compound & symmetry & theory & remark & result \\
\hline
P63/mmc Zr2InN(0001) on I41/amd Sn(101) & - & r2SCAN+rVV10 & - & work of separation 3.41 J/m²; shortest distance across 3.01 Å; contact potential 0.507 eV \\
Ba3Au on Al2O3 & - & r2SCAN with HSE06 band edges & a learned potential made the glass; doubtful & hole barrier 5.13 eV \\
interface of Ga0.5In0.5As with In0.875Ga0.125As0.3125P0.6875, pseudomorphic on InP(001) & - & HSE06 with spin–orbit coupling & - & electron barrier from the first layer into the second 0.148 eV; hole barrier from the first layer into the second 0.265 eV; theoretical first layer's gap 0.652 eV; theoretical second layer's gap 1.06 eV \\
Ba4Bi2O & I4mm & HSE06 with spin-orbit coupling where it matters, averaged at 300 K, over all directions & - & mean hole mass in HSE06 0.17 mₑ \\
cubic Cu3TaS4(110)/cuprite Cu2O(110) interface & - & r2SCAN+rVV10 with HSE06 band edges & - & valence offset (film less substrate) -1.02 eV; conduction offset (film less substrate) -0.126 eV \\
orthorhombic PdS2(001) covered by monoclinic CoGe(001) & - & r2SCAN+rVV10 & - & shortest distance across 2.09 Å; interface dipole -1.02 eV \\
BL RhBr3 & - & r2SCAN+rVV10 & - & work of separation 0.229 J/m²; shear stiffness 11.0 GPa/nm; gap between the layers' outermost nuclei 3.22 Å \\
cobalt copper germanide (Co2CuGe2) & P-6m2 & DFT-r2SCAN & - & bulk modulus 151 GPa \\